Computed values

* In$_{3}$AsSb$_{2}$ (I4/mmm), -4.5% biaxial strain in the (001) plane: GGA-PBE (remark: doubtful: the k-mesh, or the interpolation on it, may be too coarse) DOS within ~0.2 eV of E$_{F}$ 0.559 states/eV per atom
* ordered TiVSi$_{1.5}$Ge$_{0.5}$ (Pm), +2.4% uniaxial strain along [100]: r²SCAN DOS within ~0.2 eV of E$_{F}$ 0.632 states/eV per atom, strain energy E$_{s}$ 6.432 meV atom⁻¹, uniaxial stress (tension positive) 5.987 GPa
* Ga$_{2}$B$_{2}$N$_{3}$As (Pmm2): GGA-PBE DOS within ~0.2 eV of E$_{F}$ 0.152 states/eV per atom
* HfTaTe$_{4}$, sheet: DFT-LDA DOS within ~0.2 eV of E$_{F}$ 0.505 states/eV per atom
* BiSb$_{6}$ (C2/m): GGA-PBEsol DOS within ~0.2 eV of E$_{F}$ 0.508 states/eV per atom
* SnMoO5 (Amm2), at 10 GPa: GGA-PBEsol (remark: doubtful) DOS within ~0.2 eV of E$_{F}$ 0.133 states/eV per atom
* InGaAsSb (R3m), +3% biaxial strain in the (0001) plane: DFT-LDA DOS within ~0.2 eV of E$_{F}$ 0.104 states/eV per atom, strain energy E$_{s}$ 14.67 meV atom⁻¹, average in-plane stress (tensile positive) 2.777 GPa
* PdNiGeSi (Pm): GGA-PBEsol DOS within ~0.2 eV of E$_{F}$ 0.258 states/eV per atom
* barium disilicide (P6/mmm): SCAN DOS within ~0.2 eV of E$_{F}$ 0.569 states/eV per atom, mean Fermi velocity ⟨v$_{F}$⟩ 5.904 10⁵ m/s
* AuAlNBr (R3m): vdW-DF-cx DOS within ~0.2 eV of E$_{F}$ 0.450 states/eV per atom, mean Fermi velocity ⟨v$_{F}$⟩ 2.953 10⁵ m/s
* ordered In$_{0.5}$Ga$_{0.5}$Bi (R3m): RPBE+D3 DOS within ~0.2 eV of E$_{F}$ 0.128 states/eV per atom
* TaWS$_{4}$, sheet: r²SCAN DOS within ~0.2 eV of E$_{F}$ 0.353 states/eV per atom
* ZrSnSe$_{2}$Te$_{2}$, sheet, +4.8% uniaxial strain along a shortest lattice vector, other dimensions held: GGA-PBEsol (remark: doubtful) DOS within ~0.2 eV of E$_{F}$ 0.349 states/eV per atom, strain energy E$_{s}$ 16.33 meV atom⁻¹
* NbMoSSe$_{3}$ (P3m1), +1% uniaxial strain along [1-100]: GFN1-xTB (tight binding) DOS within ~0.2 eV of E$_{F}$ 0.785 states/eV per atom, strain energy E$_{s}$ 0.604 meV atom⁻¹, uniaxial stress (tension positive) 0.959 GPa
* In2NP (P3m1): revTPSS DOS within ~0.2 eV of E$_{F}$ 0.118 states/eV per atom
* AuTe2I (Pmma), -3% isotropic strain within the (010) plane: r²SCAN (remark: doubtful) DOS within ~0.2 eV of E$_{F}$ 0.107 states/eV per atom
* Mo$_{2}$SbS$_{2}$ (P2$_{1}$/m): WC DOS within ~0.2 eV of E$_{F}$ 0.322 states/eV per atom
* AuCuHg$_{2}$Si$_{2}$ (F222), at 15 GPa: GGA-PBEsol DOS within ~0.2 eV of E$_{F}$ 0.330 states/eV per atom
* CoCuGeSi (Pmc2$_{1}$), +2.4% uniaxial strain along [010]: GGA-PBEsol DOS within ~0.2 eV of E$_{F}$ 0.345 states/eV per atom, strain energy E$_{s}$ 2.929 meV atom⁻¹, uniaxial stress (tension positive) 3.182 GPa
* IrSi$_{2}$ (Fm$\bar{3}$m), -2.4% uniaxial strain along [001]: optB88-vdW DOS within ~0.2 eV of E$_{F}$ 0.371 states/eV per atom, mean Fermi velocity ⟨v$_{F}$⟩ 7.440 10⁵ m/s, strain energy E$_{s}$ 0.798 meV atom⁻¹, uniaxial stress (tension positive) -0.877 GPa
* L12 LaPd$_{3}$: PBE+SOC DOS within ~0.2 eV of E$_{F}$ 0.237 states/eV per atom, mean Fermi velocity ⟨v$_{F}$⟩ 7.520 10⁵ m/s
* Al$_{2}$Cu (C2/m), +1% biaxial strain in the (001) plane, other dimensions held: r²SCAN DOS within ~0.2 eV of E$_{F}$ 0.264 states/eV per atom, strain energy E$_{s}$ 2.087 meV atom⁻¹, average in-plane stress (tensile positive) 2.376 GPa
* MnFe$_{3}$Pt$_{2}$Co$_{2}$ (Pmmm): r2SCAN+rVV10 DOS within ~0.2 eV of E$_{F}$ 0.592 states/eV per atom, spin polarisation of the electronic states near the Fermi level -56.50 %, maximum site-projected spin moment 3.800 μB
* MoRh (P$\bar{6}$m2): r²SCAN DOS within ~0.2 eV of E$_{F}$ 0.892 states/eV per atom, mean Fermi velocity ⟨v$_{F}$⟩ 5.090 10⁵ m/s
* hexagonal close-packed lanthanum, +2.4% uniaxial strain along [11-20]: DFT-LDA DOS within ~0.2 eV of E$_{F}$ 1.700 states/eV per atom, mean Fermi velocity ⟨v$_{F}$⟩ 3.892 10⁵ m/s, uniaxial stress (tension positive) 0.839 GPa
* PbSiCSn (R3m), +2.25% shear strain between [1-100] and [0001]: rVV10 DOS within ~0.2 eV of E$_{F}$ 0.391 states/eV per atom, mean Fermi velocity ⟨v$_{F}$⟩ 7.611 10⁵ m/s, strain energy E$_{s}$ -0.016 meV atom⁻¹, shear stress -0.016 GPa
* ScVAlAs (Pm), +3.38% shear strain between [100] and [010]: GGA-PBEsol DOS within ~0.2 eV of E$_{F}$ 0.492 states/eV per atom, strain energy E$_{s}$ 3.420 meV atom⁻¹, shear stress 1.974 GPa
* ordered W$_{0.5}$Mo$_{0.5}$N (Pmm2), -1.5% uniaxial strain along [001]: GGA-PBEsol DOS within ~0.2 eV of E$_{F}$ 0.522 states/eV per atom, mean Fermi velocity ⟨v$_{F}$⟩ 5.461 10⁵ m/s
* BVCSn (R3m): PBE+D3(BJ) DOS within ~0.2 eV of E$_{F}$ 0.547 states/eV per atom, mean Fermi velocity ⟨v$_{F}$⟩ 2.243 10⁵ m/s
* CuZn$_{4}$O$_{5}$ (R3m): GGA-PBE DOS within ~0.2 eV of E$_{F}$ 0.356 states/eV per atom, maximum site-projected spin moment 0.000 μB
* CaIn2Sn (P4/mmm): r²SCAN DOS within ~0.2 eV of E$_{F}$ 0.458 states/eV per atom
* Ag2CuSn (P21/m), +2% biaxial strain in the (001) plane: revPBE DOS within ~0.2 eV of E$_{F}$ 0.253 states/eV per atom